Q: What does PET-OMat-S (machine-learned potential) give for antifluorite Be2C (biaxially strained by +3% in the (001) plane)?
A: The elastic strain energy is 20.71 meV atom⁻¹ and the mean biaxial stress (tension positive) is 15.06 GPa.

Task: estimate the PBEsol result for CsBr2F (P4/mmm) (+2% biaxial strain in the (001) plane).
Answer: elastic strain energy 2.221 meV atom⁻¹ and mean biaxial stress (tension positive) 0.549 GPa

Q: What does PET-OMAD-S (machine-learned potential) give for beta′-AgCd (uniaxial strain ∥ [111]: -2.4%)?
A: The elastic strain energy is 4.910 meV atom⁻¹ and the uniaxial tensile stress (negative in compression) is -3.810 GPa.

Task: estimate the PET-MAD-S 1.6+D3(BJ) (machine-learned potential) result for B3 ZnO (+2% strain along [001], no Poisson relaxation).
Answer: elastic strain energy 2.464 meV atom⁻¹ and uniaxial tensile stress (negative in compression) 3.389 GPa

Task: estimate the GFN1-xTB (tight binding) result for B2NP (#8) (uniaxial strain ∥ [010]: +0.75%).
Answer: elastic strain energy 0.800 meV atom⁻¹ and uniaxial tensile stress (negative in compression) 3.517 GPa

Task: estimate the SevenNet-l3i5 (machine-learned potential) result for Hf2Ge (#140) (biaxially strained by -0.75% in the (001) plane).
Answer: elastic strain energy 1.692 meV atom⁻¹ and mean biaxial stress (tension positive) -1.856 GPa

Q: What does r2SCAN give for ceria (CeO2) (Fm-3m) (+0.75% biaxial strain in the (001) plane)?
A: The elastic strain energy is 1.518 meV atom⁻¹ and the mean biaxial stress (tension positive) is 2.994 GPa.

Q: What does MACE-MPA-0 (machine-learned potential) give for ordered ZnS0.5Te0.5 (#115) (biaxially strained by -1.5% in the (001) plane)?
A: The elastic strain energy is 2.294 meV atom⁻¹ and the mean biaxial stress (tension positive) is -0.989 GPa.

Task: estimate the PBEsol result for CaMg2As2 (#164) (biaxially strained by +0.75% in the (0001) plane).
Answer: elastic strain energy 0.964 meV atom⁻¹ and mean biaxial stress (tension positive) 0.918 GPa

Task: estimate the MEAM (force field) result for fcc Ca (#225) (biaxially strained by +2% in the (111) plane).
Answer: elastic strain energy 3.487 meV atom⁻¹ and mean biaxial stress (tension positive) 0.614 GPa

Q: What does PET-OMAD-S (machine-learned potential) give for Bi2O2Se (I4/mmm) (+0.75% biaxial strain in the (001) plane)?
A: The elastic strain energy is 1.652 meV atom⁻¹ and the mean biaxial stress (tension positive) is 2.014 GPa.

Task: estimate the MACE-MPA-0 (machine-learned potential) result for TiSiC2 (P-4m2) (-3% biaxial strain in the (110) plane, other dimensions held).
Answer: elastic strain energy 26.68 meV atom⁻¹ and mean biaxial stress (tension positive) -12.98 GPa

Q: What does MACE-MPA-0 (machine-learned potential) give for CuAu-ordered In0.5Ga0.5P (biaxially strained by -1% in the (001) plane)?
A: The elastic strain energy is 1.572 meV atom⁻¹ and the mean biaxial stress (tension positive) is -1.066 GPa.

Task: estimate the PBE result for T2-MgAl2C2 (P-3m1) (+2% uniaxial strain along [11-20]).
Answer: elastic strain energy 3.314 meV atom⁻¹ and uniaxial tensile stress (negative in compression) 4.603 GPa

Q: What does PBEsol give for NaMgAs (#129) (biaxially strained by +1% in the (001) plane)?
A: The elastic strain energy is 0.778 meV atom⁻¹ and the mean biaxial stress (tension positive) is 0.697 GPa.

Q: What does PET-OMAD-S+D3(BJ) (machine-learned potential) give for hexagonal La2O2S (P-3m1) (+4.5% biaxial strain in the (0001) plane, other dimensions held)?
A: The elastic strain energy is 46.69 meV atom⁻¹ and the mean biaxial stress (tension positive) is 7.370 GPa.

Q: What does SevenNet-0 (machine-learned potential) give for γ-TiCu (#129) (biaxially strained by -3.6% in the (110) plane, cell otherwise fixed)?
A: The elastic strain energy is 50.01 meV atom⁻¹ and the mean biaxial stress (tension positive) is -16.86 GPa.

Q: What does PET-OMAD-S (machine-learned potential) give for Si2GeSn (Pmm2) (+0.75% biaxial strain in the (001) plane)?
A: The elastic strain energy is 0.808 meV atom⁻¹ and the mean biaxial stress (tension positive) is 0.732 GPa.

Task: estimate the r2SCAN result for bcc Nb (uniaxial strain ∥ [110]: -3%) (remark: doubtful).
Answer: elastic strain energy 2.590 meV atom⁻¹

Task: estimate the MACE-MPA-0 (machine-learned potential) result for Li2PdO2 (Immm) (-1.5% uniaxial strain along [010]).
Answer: elastic strain energy 0.890 meV atom⁻¹ and uniaxial tensile stress (negative in compression) -1.761 GPa

Q: What does PBEsol give for Cs2TiCl6 (Fm-3m) (+0.8% biaxial strain in the (001) plane)?
A: The elastic strain energy is 0.083 meV atom⁻¹ and the mean biaxial stress (tension positive) is 0.140 GPa.

Task: estimate the SevenNet-l3i5 (machine-learned potential) result for RuO2 (P42/mnm) (-0.5% uniaxial strain along [001]).
Answer: elastic strain energy 0.193 meV atom⁻¹ and uniaxial tensile stress (negative in compression) -1.169 GPa

Task: estimate the PBEsol result for diamond (C) (biaxially strained by +2% in the (001) plane, cell otherwise fixed).
Answer: elastic strain energy 16.01 meV atom⁻¹ and mean biaxial stress (tension positive) 22.33 GPa

Task: estimate the GFN1-xTB (tight binding) result for zinc-blende Si0.5Ge0.5 (biaxially strained by -2.4% in the (001) plane).
Answer: elastic strain energy 10.23 meV atom⁻¹ and mean biaxial stress (tension positive) -3.032 GPa

Task: estimate the PET-MAD-S 1.6 (machine-learned potential) result for InAl2BN4 (#111) (uniaxial strain ∥ [001]: -1%).
Answer: elastic strain energy 0.694 meV atom⁻¹ and uniaxial tensile stress (negative in compression) -2.139 GPa

Q: What does PBEsol give for half-Heusler HfPtGe (biaxially strained by +2% in the (110) plane, cell otherwise fixed)?
A: The elastic strain energy is 15.42 meV atom⁻¹ and the mean biaxial stress (tension positive) is 6.799 GPa.

Q: What does PET-MAD-S 1.6 (machine-learned potential) give for zinc-blende CdTe (#216) (biaxially strained by +1% in the (001) plane)?
A: The elastic strain energy is 0.504 meV atom⁻¹ and the mean biaxial stress (tension positive) is 0.267 GPa.

Task: estimate the PET-MAD-S 1.6 (machine-learned potential) result for ScAlN2 (P4/mmm) (+3.6% uniaxial strain along [110], other dimensions held).
Answer: elastic strain energy 14.45 meV atom⁻¹ and uniaxial tensile stress (negative in compression) 11.91 GPa

Q: What does PET-OMat-S (machine-learned potential) give for c-BN (uniaxial strain ∥ [110]: -3%)?
A: The elastic strain energy is 15.77 meV atom⁻¹ and the uniaxial tensile stress (negative in compression) is -28.80 GPa.

Q: What does PET-OMat-S (machine-learned potential) give for ordered AlAs0.5Sb0.5 (#115) (uniaxial strain ∥ [001]: -1.2%)?
A: The elastic strain energy is 0.774 meV atom⁻¹ and the uniaxial tensile stress (negative in compression) is -0.732 GPa.

Q: What does PET-OMat-S (machine-learned potential) give for ordered Sc0.5Ga0.5N (#156) (biaxially strained by -1.5% in the (0001) plane)?
A: The elastic strain energy is 4.498 meV atom⁻¹ and the mean biaxial stress (tension positive) is -3.747 GPa.

Task: estimate the PBEsol result for In2AlN3 (#164) (under +4.5% shear between [0001] and [11-20]).
Answer: elastic strain energy 7.789 meV atom⁻¹ and τ 4.992 GPa